Within r2SCAN+rVV10, the reaction In(PEt3)2* + 3 F* → In vacancy + InF3(PEt3)2(g) at a top In atom (originally bonded to 6 F) on (01-12)-oriented InF₃ surface (1.17 nm² supercell) (remark: not checked against measurements; a state may be metastable; crowded by its periodic images) is found to have an etch product desorption energy of 3.85 eV.
Within rev-vdW-DF2//r2SCAN+rVV10, the reaction Zr(CH3)4* → Zr vacancy + Zr(CH3)4(g) at a top Zr atom (originally bonded to 6 F) on amorphous ZrF4 (1.39 nm² cell) (remark: not checked against measurements; one site of one small amorphous model) is found to have an etch product desorption energy of 0.97 eV.
Within RPBE//r2SCAN+rVV10, the reaction Hf(NH2)3* + F* → Hf vacancy + HfF(NH2)3(g) at a top Hf atom (originally bonded to 6 F) on (100)-oriented HfF₄ surface (1.52 nm² supercell) (remark: not checked against measurements) is found to have an etch product desorption energy of 1.61 eV.
The reaction Hf(CF3COO)3* + F* → Hf vacancy + HfF(CF3COO)3(g) at a top Hf atom (originally bonded to 6 F; already out on the surface, 6.3 Å from its lattice site) on fluorinated monoclinic HfO2(-111), with 18.3 F per nm² (in a rebuilt form of the surface, 1.31 nm² cell) was studied in HSE06-D3(BJ)//r2SCAN+rVV10 (remark: not checked against measurements; includes a rearrangement of the surface; the surface has many rebuilt forms, and lower ones may exist; the surface is metastable, as it has a lower form), where its etch product desorption energy equals 4.04 eV.
The reaction La(HCOO)3* → La vacancy + La(HCOO)3(g) at a top La atom (originally bonded to 8 Cl) on LaCl3(10-10) (1.96 nm² cell) was studied in rev-vdW-DF2//r2SCAN+rVV10 (remark: not checked against measurements), where its etch product desorption energy equals 4.49 eV.
Within ωB97M-V//r2SCAN+rVV10, the reaction Cd(Me2amd)2* → Cd vacancy + Cd(Me2amd)2(g) (Me2amd = N,N'-dimethylacetamidinate) at a top Cd atom (originally bonded to 7 F) on (111)-oriented CdF₂ surface (1.50 nm² supercell) (remark: not checked against measurements; a state may be metastable) is found to have an etch product desorption energy of 4.26 eV.
The reaction Mn(CF3COO)2* → Mn vacancy + Mn(CF3COO)2(g) at a top Mn atom (originally bonded to 5 Cl) on (10-14)-oriented MnCl₂ surface (1.58 nm² supercell) was studied in rev-vdW-DF2//r2SCAN+rVV10 (remark: not checked against measurements), where its etch product desorption energy equals 2.33 eV.
Within r2SCAN+rVV10, the reaction NiCl2(PMe3)* → NiCl2(PMe3)(g) at the added Ni atom (originally bonded to 3 Ni) on Ni(111) with an adatom (1.30 nm² supercell) (remark: not checked against measurements; a state may be metastable; a structure isn't fully relaxed; another spin state is close in energy) is found to have an etch product desorption energy of 3.55 eV.
The reaction Al(OH)3* → Al vacancy + Al(OH)3(g) at a top Al atom (originally bonded to 6 F) on (01-12) surface of α-AlF₃ at its hexacoordinate site (1.92 nm² supercell) was studied in RPBE//r2SCAN+rVV10 (remark: not checked against measurements; a state may be metastable), where its etch product desorption energy equals 4.02 eV.
Within ωB97M-V//r2SCAN+rVV10, the reaction GaCl3(DME)* + 3 H* (on O) → Ga vacancy holding 3 H + GaCl3(DME)(g) (DME = 1,2-dimethoxyethane) at a top Ga atom (originally bonded to 3 O) on unmodified β-Ga₂O₃(010) surface (1.37 nm² supercell) (remark: not checked against measurements; a state may be metastable; the surface is metastable, as it has a lower form) is found to have an etch product desorption energy of 3.78 eV.
Within r2SCAN+rVV10, the reaction In(OCH3)2* + F* → In vacancy + InF(OCH3)2(g) at a top In atom (originally bonded to 3 O and 3 F) on fluorinated bixbyite In2O3(111), with 3.4 F per nm² (1.78 nm² cell) (remark: not checked against measurements) is found to have an etch product desorption energy of 7.07 eV.